Q: What does SG4 give for ordered AgTe₀.₅S₀.₅(100) surface (space group Cmc2₁) (6.7 Å slab)?
A: The ionization potential is 4.62 eV.